{"formula": "AlFe₂Ti", "sg": "P4/mmm", "case": "under biaxial strain of -0.75% in the (100) plane", "xc": "DFT-PBEsol", "minimum optical phonon frequency ω_min at the Γ point (imaginary modes negative) [cm-1]": 202.0}
{"formula": "Mn₂Hf₂N", "sg": "Cmmm", "xc": "hybrid DFT (HSE06)", "remark": "doubtful", "minimum optical phonon frequency ω_min at the Γ point (imaginary modes negative) [cm-1]": 48.09}
{"formula": "BaCa6", "sg": "R-3", "xc": "PET-OMat-S (machine-learned potential)", "minimum optical phonon frequency ω_min at the Γ point (imaginary modes negative) [cm-1]": 35.33}
{"formula": "Sn₂GaAu₂", "sg": "Cmc2₁", "xc": "DFT-PBEsol", "minimum optical phonon frequency ω_min at the Γ point (imaginary modes negative) [cm-1]": 26.71}